DFT results

* manganese iron germanide (MnFeGe) [Pmmn, No. 59], (100) face, outermost layer MnFeGe, subsurface MnFeGe: r²SCAN μ$_{loc}$ (topmost Mn atoms) 3.96 μ_B, μ$_{loc}$ (topmost Fe atoms) 2.76 μ_B
* Ba6Fe8S15 [I4/m], (100) surface, ending in S over half a plane of Ba, 2 S and 2 Fe: r²SCAN change in distance of the outermost S atoms from the slab midplane on relaxation 0.01 Å